* CoSn$_{4}$(010) surface in Ccce, 5.7 Å film: DFT-LDA (remark: doubtful: it includes the strain energy of another functional's geometry) E$_{surf}$ 0.7 J m-2